First-principles data

In1 Mg1 Rh1 (space group P-62m, No. 189) by r2SCAN => net magnetic moment 0.00 μB per atom
ZnCo2O4 (zinc cobaltite) (space group R3m, No. 160) by r2SCAN => volume 9.6 Å³ per atom
Pb2FeNbO6 (space group I4mm) by r2SCAN+U => formation energy -2.04 eV per atom
KIO3 (potassium iodate) (space group R3c, No. 161), (11-23) facet by r2SCAN => surface energy 0.35 J/m²
B6 Nb1 Ti2 (space group C2/m, No. 12) by r2SCAN => phonon-limited resistivity at 300 K along the best direction in r2SCAN, with any correction for spin-orbit coupling 5.67 μΩ cm
NaInBr2 (space group I41/amd) by r2SCAN with independent particles and HSE06's gap, at long wavelengths => long-wave birefringence by independent particles 0.220, long-wave refractive index by independent particles 2.18
Fe6 O12 W1 (space group R-3, No. 148) by r2SCAN => volume 10.2 Å³ per atom
Cs1 S4 Si1 Sm1 (space group P2_12_12_1, No. 19) by HSEsol (remark: 4f levels left out) => calculated least direct gap 3.78 eV, calculated band gap with spin-orbit coupling 3.74 eV
As2S (space group Cmcm) by HSE06 => calculated band gap 0.70 eV
Mo2 Tc1 U8 V1 (space group Pmmm, No. 47) by LDA => shear modulus 105 GPa, Young's modulus 269 GPa
Ca2 Co3 N3 Sr1 (space group P4_2/mmc, No. 131) by r2SCAN => formation energy -0.67 eV per atom
IrV(BO3)2 (space group R-3) by r2SCAN+U => volume 9.1 Å³ per atom
As4 Ga1 Na1 (space group Pnma, No. 62), gap: G0W0, wavelength: 589, thickness: 30 by an independent-particle absorption spectrum (r2SCAN+rVV10, shifted to G0W0's gap) => calculated height of the onset of absorption above the band gap 0.12 eV, refractive index at 589 nm 3.61, birefringence at 589 nm 0.368
Au3 Pt1 Sn4 Y4 (space group P-43m, No. 215) by PBEsol => density 9.23 g/cm³, energy above competing phases 12 meV/atom, states at Fermi level 0.30 per eV per atom
Ge4 Hf1 S6 (space group R3c, No. 161) by DD-RSH-CAM with spin-orbit coupling => calculated band gap 1.64 eV
K3 N3 Re1 (space group P6_3/m, No. 176) by r2SCAN => density 3.51 g/cm³, energy above competing phases 277 meV/atom, cohesive energy 3.66 eV/atom
Ir1 La3 O1 (space group Pnma, No. 62) by r2SCAN => density 8.60 g/cm³, energy above competing phases 17 meV/atom, cohesive energy 5.99 eV/atom, states at Fermi level 0.70 per eV per atom
Ba1 Fe1 N3 (space group Cmcm, No. 63), temperature: 300 by Boltzmann equation in PET-OMat, on a structure that the potential relaxed and DFT didn't => mean lattice thermal conductivity at 300 K by the Boltzmann equation in a learned potential 4.34 W/(m K), lattice thermal conductivity in its best direction at 300 K by the Boltzmann equation in a learned potential 6.15 W/(m K), lattice thermal conductivity in its worst direction at 300 K by the Boltzmann equation in a learned potential 2.57 W/(m K), ratio of the best direction's lattice thermal conductivity to the worst's at 300 K by the Boltzmann equation in a learned potential 2.39, mean lattice thermal conductivity with one isotope of each element at 300 K by the Boltzmann equation in a learned potential 4.36 W/(m K), mean width of the phonons, as a share of their frequency, at 300 K by the Boltzmann equation in a learned potential 2.10 %
FeAu2RhO4 (space group R-3m) by r2SCAN+U => volume 12.6 Å³ per atom
B2 Ge2 O7 (space group C2/m, No. 12) by DD-r2SCANH with spin-orbit coupling => excess of the least direct gap over the band gap by DD-r2SCANH 0.21 eV
ordered CdSb0.75As0.25 (space group Pc, No. 7) by HSE06 => calculated least direct gap 0.47 eV
KGaO2 (space group Pna21) by r2SCAN => electronic permittivity 2.93, lowest optical vibration at Γ 62 cm⁻¹, highest vibration at Γ, with the longitudinal shift 789 cm⁻¹, mean frequency of the polar vibrations 145 cm⁻¹
Sr6PbFe4O10Br4Cl2 (space group P-4m2) by r2SCAN+U => bulk modulus 46 GPa
Cu1 O2 Y1 (space group P2/c, No. 13) by r2SCAN, with a core hole => mean O 1s binding energy with a core hole 529.74 eV, range of the O 1s binding energies over the sites 0.86 eV